Computed values

1. LaMoO3 in Pnma, temperature: 300: r²SCAN+U (remark: without scattering by spins) lattice thermal conductivity along the most conductive direction at 300 K (BTE, r2SCAN+U) 5.42 W/mK, average κ_L at 300 K without isotope scattering (r2SCAN+U, phonon BTE) 5.30 W/mK, a-axis lattice thermal conductivity κ_lat at 300 K (r2SCAN+U, phonon BTE) 5.30 W/mK, lattice thermal conductivity along the b axis at 300 K (BTE, r2SCAN+U) 5.04 W/mK, κ_ph ∥ c (300 K, BTE, r2SCAN with Hubbard U) 5.42 W/mK